Computed values

Crystal & System & Method & Remark & Result \\
\hline
breaking of Si-C in SiH-CH2 at a Si4(CH2)6 cage corner, with H on all other corners, by OH⁻ in water, as a cluster model of SiC & 3 added explicit waters, c(etchant) = 1 mol/L, direct no-adduct path instead of the lowest path located & ωB97M-V/C-PCM//B3LYP-D4 & this method missed its lab check & Gibbs free energy of activation ΔG‡ at 25 °C for the greatest climb from the reactants or any previously reached minimum 135.8 kJ mol⁻¹ \\
breaking of the Si-N bond in a cluster model of SiBN, SiF3-NHBH2, on reaction with F⁻ in the aqueous phase & associative pathway, 3 additional explicit waters, etchant concentration 1 mol/L & ωB97M-V/C-PCM//B3LYP-D4 & this method missed its lab check; ωB97M-V's Si-N barriers are far below those from measured etch rates & Gibbs free energy of activation ΔG‡ at 25 °C for the greatest climb from the reactants or any previously reached minimum 78.1 kJ mol⁻¹; decadic logarithm of the Eyring–Polanyi rate per bond in s⁻¹ at 25 °C with etchant at 1 mol dm⁻³ -0.9 \\
the aqueous cleavage of the Zr-O bond of Zr(OH)3-OZr(OH)3 (a cluster model of ZrO2) by H3PO4 & 2 further explicit waters, etchant at 1 mol/L, an alternative to the lowest path found, a path on which the metal first binds the new group & ωB97M-V/C-PCM//B3LYP-D4 & this method missed its lab check; the metal has fewer neighbors than in many solids, so may react far more easily than its film; the metal may hold too few waters; ωB97M-V's barriers on metals are below measured ones; forms with a further bridge, which can be much lower, were left out & Gibbs free energy of activation ΔG‡ at 25 °C for the greatest climb from the reactants or any previously reached minimum 96.5 kJ mol⁻¹ \\
HCl-mediated splitting of the Hf–O bond in the HfF3-OSi(OH)3 cluster model of hafnium silicate in aqueous media & extra explicit H2O: 3, etchant: 1 M and pre-associated, path: alternative to the lowest found, first step: metal binds the incoming group & PBE0-D3(BJ)/SMD//B3LYP-D4 & this method missed its lab check; the metal has fewer neighbors than in many solids, so may react far more easily than its film; the metal may hold too few waters; ωB97M-V's barriers on metals are below measured ones; forms with a further bridge, which can be much lower, were left out & Gibbs free energy of activation ΔG‡ at 25 °C for the greatest climb from the reactants or any previously reached minimum 50.2 kJ mol⁻¹ \\
oxidation of the Si–Si bond in the silicon cluster model SiH2(OH)-SiF3 by HO2⁻ in aqueous solution & 1 M etchant, 3 extra explicit solvent waters, competing path to the lowest found, oxidation in multiple steps & LC-ωPBE-D3(BJ)/SMD//B3LYP-D4 & this method missed its lab check & Gibbs free energy of activation ΔG‡ at 25 °C for the greatest climb from the reactants or any previously reached minimum 67.0 kJ mol⁻¹ \\
Si-N bond-breaking reaction in wet etching of silicon nitride (modeled as a Si(NH2)2(OH)-NH2 cluster) by aqueous HF2⁻ with NH4⁺ & associative mechanism, 3 additional explicit waters, preformed etchant complex at 1 mol/L & ωB97M-V/SMD//B3LYP-D4 & this method missed its lab check; ωB97M-V's Si-N barriers are far below those from measured etch rates & maximum Gibbs energy rise from the reactants or any on- or off-path minimum to a later transition state at 25 °C 24.1 kJ mol⁻¹; log10 of the Eyring rate constant per bond (s⁻¹) at 25 °C and 1 M preassociated etchant 8.6 \\
HF2⁻ attack on a Ti(OH)3-OTi(OH)3 cluster representing TiO2 with Ti–O bond rupture in aqueous medium & 1 M etchant, no further explicit water, pathway beginning with the metal binding the incoming group & ωB97M-V/C-PCM//B3LYP-D4 & this method missed its lab check; the metal has fewer neighbors than in many solids, so may react far more easily than its film; the metal may hold too few waters; with so few waters the barrier may be far off; ωB97M-V's barriers on metals are below measured ones; forms with a further bridge, which can be much lower, were left out & Gibbs free energy of activation ΔG‡ at 25 °C for the greatest climb from the reactants or any previously reached minimum 51.8 kJ mol⁻¹; decadic logarithm of the Eyring–Polanyi rate per bond in s⁻¹ at 25 °C with etchant at 1 mol dm⁻³ 3.7 \\
the aqueous cleavage of the Si-O bond of Si(OH)2-O in the ring Si(OH)2O(SiH2O)4 (a cluster model of SiO2) by HF with H3PO4 & 3 further explicit waters, etchant at 1 mol/L, its parts already together, associative path & PBE0-D3(BJ)/SMD//B3LYP-D4 & this method missed its lab check & Gibbs free energy of activation ΔG‡ at 25 °C for the greatest climb from the reactants or any previously reached minimum 46.4 kJ mol⁻¹; log10 of the Eyring rate constant per bond (s⁻¹) at 25 °C and 1 M preassociated etchant 4.7 \\
aqueous oxidation of the Si-As bond of SiF3-AsH2 (a cluster model of arsenic-doped silicon) by peracetic acid & 1 M etchant, 3 extra explicit solvent waters, competing path to the lowest found, oxidation in multiple steps & ωB97M-V/C-PCM//B3LYP-D4 & this method missed its lab check; rough, as a constrained structure stands in for a saddle & Gibbs free energy of activation ΔG‡ at 25 °C for the greatest climb from the reactants or any previously reached minimum 78.3 kJ mol⁻¹ \\
Si–N bond cleavage in SiF3-N(CH3)2 (a cluster model of SiCN) by HF in aqueous solution & associative pathway, 3 additional explicit waters, etchant concentration 1 mol/L & ωB97M-V/C-PCM//B3LYP-D4 & this method missed its lab check; rough, as its top isn't a saddle; ωB97M-V's Si-N barriers are far below those from measured etch rates & Gibbs free energy of activation ΔG‡ at 25 °C for the greatest climb from the reactants or any previously reached minimum 58.7 kJ mol⁻¹; decadic logarithm of the Eyring–Polanyi rate per bond in s⁻¹ at 25 °C with etchant at 1 mol dm⁻³ 2.5 \\
oxidative attack of aqueous H2O2, together with HCl, on the Ge–Si bond of the SiGe model cluster GeH(SiH3)2-SiH3 & microsolvated by 3 additional waters, 1 M etchant with its components preassociated, oxidation in a single step & PBE0-D3(BJ)/SMD//B3LYP-D4 & this method missed its lab check; ωB97M-V's barriers for Ge and SiGe are far above those from measured etch rates & Gibbs free energy of activation ΔG‡ at 25 °C for the greatest climb from the reactants or any previously reached minimum 124.9 kJ mol⁻¹; log10 of the Eyring rate constant per bond (s⁻¹) at 25 °C and 1 M preassociated etchant -9.1 \\
cleavage of the Sn–O bond in the tin-oxo resist model cluster Sn(CH3)(OH)2-OSn(OH)2CH3 by aqueous HBr & reactants plus 3 explicit H2O, preformed etchant complex conc. 1 M, incoming group attaches to the metal first & PBE0-D3(BJ)/SMD//B3LYP-D4 & this method missed its lab check; the metal has fewer neighbors than in many solids, so may react far more easily than its film; the metal may hold too few waters; ωB97M-V's barriers on metals are below measured ones; forms with a further bridge, which can be much lower, were left out & Gibbs free energy of activation ΔG‡ at 25 °C for the greatest climb from the reactants or any previously reached minimum 25.8 kJ mol⁻¹; log10 of the Eyring rate constant per bond (s⁻¹) at 25 °C and 1 M preassociated etchant 8.3 \\